DFT results

La2TcH6 (Fm-3m) | r²SCAN | magnetic moment: 0.00 μB per atom
Ca2PdIn (Fm-3m) | r²SCAN | share of sunlight that a flat surface absorbs: 29 % | plasmonic quality −ε1/ε2 at 555 nm: 1.55 | reflectance at 555 nm: 65 % | transmittance of daylight through a film 10 nm thick: 67 % | contrast of the reflectance between polarisations at 555 nm: 0 points
rhombohedral Sc4CS3 (R-3m) | PBEsol | phonon-limited resistivity at 300 K along the best direction: 27.79 μΩ cm | ratio of the highest to the lowest resistivity by direction: 1.23 | phonon-limited resistivity at 77 K by Ziman's formula: 3.15 μΩ cm | rise of the phonon-limited resistivity with temperature at 300 K: 0.396 % per K | Drude lifetime of the electrons at 300 K: 10.3 fs | plasma energy in PBEsol: 4.01 eV
monoclinic magnesium niobium oxide (MgNb2O4) (C2/m) | r²SCAN | formation energy: -2.60 eV per atom